Calculations on MgZn4Se2Te3 (R3m) (-2% uniaxial strain along [11-20]) with r²SCAN yield a conduction-band effective mass of 0.14 m0. Calculations on Sn3ZrSSe7 (Cm) with r2SCAN+rVV10 yield an E_form of -0.7 eV atom⁻¹. Calculations on Ba3 Cr1 O9 Ta2 (P-3m1) (under uniaxial strain of -2% in the [0001] direction) with r²SCAN yield a unit-cell parameter a of 5.754 angstrom, a c-axis length of 6.881 angstrom, a calculated density of 8.163 g/cc, a mean nearest-neighbour distance of 2.164 angstrom, a distance from chromium to the closest atom in its first coordination shell of 2.026 angstrom and a longest center-to-vertex distance in the Cr coordination polyhedron of 2.026 angstrom. Calculations on K2MgCoH6 (P-3m1) (at 5 GPa) with PBEsol yield an atomic volume of 12 Å3/atom. With PBEsol, we obtain for CdZn3SeTe3 (Amm2) an E_form of -0.4 eV atom⁻¹. Calculations on Gd2CoAl4Si2 (I4/mmm) (+4.5% shear strain between [110] and [001]) with PET-OMat-S (machine-learned potential) yield an E_strained − E_unstrained of 6.123 meV atom⁻¹ and a shear stress of 2.488 GPa. Calculations on Mn3 Ni5 (I4/mmm) with MEAM (force field) (remark: doubtful: it relaxed to a cell whose proportions differ from the given one's by over 8%) yield an atomic volume of 12 Å3/atom. With PBEsol, we obtain for Au1 Ni3 Sb1 Sn2 (Cm) (remark: without LO-TO splitting) a maximum zone-center phonon frequency (no LO-TO splitting) of 239 cm-1.